Calculated properties

hydroxylated α-Al2O3(0001), with 15.3 bridging OH per nm², ordered monolayer of the aminosilane C14H16F17NSi (O-H* + R-SiMe2(NMe2) → O-SiMe2R* + HNMe2, R = 1H,1H,2H,2H-perfluorodecyl) / optB88-vdW on rev-vdW-DF2 geometries (remark: this kind of calculation missed its lab check) / most favourable monolayer density in terms of energy per molecule (of 2.04, 2.56 and 3.41) 2.04 molecules/nm²
bare Ru(0001), ordered monolayer of the phosphonic acid C11H26NO3P (R-PO(OH)2 → RPO3H* + ½ H2, R = 11-aminoundecyl) / optB88-vdW on rev-vdW-DF2 geometries (remark: this kind of calculation missed its lab check) / most favourable monolayer density in terms of energy per molecule (of 3.17, 3.97 and 4.54) 4.54 molecules/nm²